Calculations on ⅓ Cl + ⅓ F + ⅓ H on diamond (111) at +2.5% strain with HSE06 yield an ionization potential of 6.81 eV and an electron affinity χ of 1.65 eV.

With r²SCAN+rVV10, we obtain for TlSbSe2 (C2/m, monoclinic) a density ρ of 7.12 g/cc, an energy relative to competing phases of -20 meV/atom and an energy of cohesion of 3.02 eV atom⁻¹.

Calculations on MoTe2 containing 10^20.52 Nb atoms/cm³, grown at 650 °C and anion richness 0.3 (0 = anion-poor, 1 = anion-rich) with our DFT code (r²SCAN) yield a log10 of the p-type carrier density in 1/cm³ of 20.52, an acceptor ionisation energy of 0.0649 eV, a log₁₀ solid solubility (cm⁻³) of 20.89 and a supersaturation Δμ of -0.151 eV.

With VASP (PBEsol), we obtain for B-doped Si (7×10¹³ cm⁻³) under −0.6% strain (remark: the next with an even envelope) an energy separation to the next level of 15.6 meV.

Calculations on Ag4TiS4 (I-42m, tetragonal) with HSE06 yield a calculated electronic band gap of 1.75 eV.

Calculations on ZrRuP (Pnma, orthorhombic) with r2SCAN yield a magnetic moment per atom of 0.00 μB/atom.

With r2SCAN, we obtain for AcRhZn (Pnma, orthorhombic) a cell volume per atom of 22.2 Å³/atom.

With r²SCAN+rVV10, we obtain for WO3 (Pnma, orthorhombic) a density ρ of 7.86 g/cc, an energy relative to competing phases of 72 meV/atom and an energy of cohesion of 6.50 eV atom⁻¹. In the lab, WO3 (P21/c) shows a density of 7.16 g/cm³ (specific gravity) and a cohesive energy of 2439.8 kJ/mol (enthalpy of atomisation at 298.15 K).

With r²SCAN+rVV10, we obtain for the (0001) surface of CdI2 (R-3m) a specific surface energy of 0.10 J/m^2.

Calculations on Pd-on-Pd(100) growth (substrate temperature 560 K, deposition rate 0.2 ML/s) with VASP (PBE) yield a terrace migration energy Em of 0.737 eV, a log₁₀(N_isl/cm⁻²) of 11.82, an uncovered seed fraction at 1 ML of 4.94 % and an atoms exchanged into the seed of 0.0 %.

Calculations on the (1 1 1) surface plane of Ca2PdPt (Fm-3m, cubic) with PBE yield a workfunction of 3.18 eV.

Calculations on CsPt4P3 (P4/mmm, tetragonal) with r²SCAN+rVV10 yield a density ρ of 10.38 g/cc, an energy relative to competing phases of 143 meV/atom, an energy of cohesion of 4.96 eV atom⁻¹ and a total density of states (TDOS) at EF of 0.59 per eV per atom.

Calculations on EuPdCd (Pnma) with r2SCAN yield a density ρ of 8.80 g/cc, an energy relative to competing phases of -28 meV/atom, an energy of cohesion of 3.10 eV atom⁻¹ and a total density of states (TDOS) at EF of 0.59 per eV per atom.

Calculations on WSe2 containing 10^20.56 Nb atoms/cm³, grown at 800 °C and anion richness 0.3 (0 = anion-poor, 1 = anion-rich) with HSE06 defect energies with mass action (remark: an upper limit) yield a decimal logarithm of the compensation charge density in cm⁻³ of 12.

Calculations on CoNi3B4 (Amm2, orthorhombic) with r2SCAN yield a magnetic moment per atom of 0.00 μB/atom.

With r²SCAN+rVV10, we obtain for Sc2HfTe5 (C2/m, monoclinic) a magnetic moment per atom of 0.00 μB/atom.

With HSE06, we obtain for Cs3Sb2Br9 (P-3m1, trigonal) a calculated direct band gap of 2.38 eV. As measured, it has an optical gap of 2.3 eV (trigonal).

With PBE, we obtain for the (1 0 3) surface plane of TlNi2Se2 (I4/mmm, tetragonal) (no spin) a workfunction of 4.49 eV.

With r²SCAN+rVV10, we obtain for Cs2PbB6O12 (R-3c, rhombohedral) a formation enthalpy of -2.37 eV atom⁻¹.

Calculations on SiO2: α-quartz with 2 O and 2 H added, structure e7dce9 with r2SCAN yield an E_rel (start = 0) of -0.12 eV.

Calculations on ZnTe containing 10^18.3 As atoms/cm³, grown at 900 °C and anion richness 0.25 (0 = anion-poor, 1 = anion-rich) with VASP (PBEsol) (remark: in holes, at the solubility limit) yield a common logarithm of the doping limit per cubic centimetre of 20.36.

With r²SCAN+rVV10, we obtain for Au2ZrCl6 (C2/m, monoclinic) a formation enthalpy of -1.27 eV atom⁻¹.

With r2SCAN, we obtain for La3ThN4 (Pm-3m, cubic) a density ρ of 8.05 g/cc, an energy relative to competing phases of 15 meV/atom, an energy of cohesion of 6.20 eV atom⁻¹ and a total density of states (TDOS) at EF of 0.19 per eV per atom.

Calculations on RbH (Pm-3m) with r2SCAN yield a magnetic moment per atom of 0.00 μB/atom.

Calculations on the (0001) surface plane of MgSnI4 (P-3m1, trigonal) with band alignment in G0W0 (on r²SCAN's bands) yield an IP (G0W0, most stable surface) of 6.58 eV and an EA (G0W0) of 3.32 eV.

Calculations on SiH3(NH2) (100 °C) with B3LYP-D3(BJ) energies with OrbMol vibrations in transition-state theory and a hole-coating simulation yield a log10 fractional coverage, slower-reacting surface of -8.14.

Calculations on KBa3IO7 (R3m) (no spin) with r²SCAN+rVV10 yield a density ρ of 4.45 g/cc and an energy of cohesion of 4.12 eV atom⁻¹.

With PBE, we obtain for γ-VH2 (Fm-3m) a calculated electronic band gap of 0.00 eV.

Calculations on xenotime YPO4 (I41/amd) with r2SCAN yield a density ρ of 4.25 g/cc, an energy relative to competing phases of -193 meV/atom and an energy of cohesion of 6.45 eV atom⁻¹. In experiments on it, the density is 4.307 g/cm³ (xenotime (zircon type), 299 K, X-ray density, X-ray diffraction).

Calculations on Ca4PtO6 (C2/m, monoclinic) with r2SCAN yield a density ρ of 4.83 g/cc and an energy of cohesion of 5.38 eV atom⁻¹.

Calculations on MgTiW3N6 (P1) with r2SCAN yield a modulus of elasticity in shear of 192 GPa and an E of 469 GPa.

Calculations on MoNiSi (Pnma, orthorhombic) with r2SCAN yield a density ρ of 8.06 g/cc, an energy relative to competing phases of 29 meV/atom, an energy of cohesion of 5.47 eV atom⁻¹ and a total density of states (TDOS) at EF of 0.55 per eV per atom.